DFT results

- La₃Tl₅(110) in Cmcm: r²SCAN γ_surf 0.8 J/m2
- BiHfF7 in P42nm: r²SCAN crystallographic density D_x 5.84 g/cc, energy relative to the most stable decomposition products 36 meV/atom, cohesion energy 5.03 eV per atom
- LaRh₆InGe₃ in P-6m2: r²SCAN crystallographic density D_x 9.96 g/cc, cohesion energy 5.23 eV per atom, electronic DOS g(E_F) 0.346 per eV per atom
- Ba(OH)2·H2O in Pmc21: r²SCAN average volume per atom 11 Å^3/atom
- Y2NiRu in Fm-3m, (111) surface, another cut: r²SCAN γ_surf 1.5 J/m2
- L12 LaPd3 in Pm-3m: r²SCAN crystallographic density D_x 10.26 g/cc, energy relative to the most stable decomposition products -60 meV/atom, cohesion energy 4.88 eV per atom, electronic DOS g(E_F) 0.23 per eV per atom
- RuPtP(001) in Pnma: RPBE O adsorption energy (RPBE) 0.37 eV
- Ba₂ThC₆ in P2₁/c: r2SCAN+rVV10 calculated band gap 0.0 eV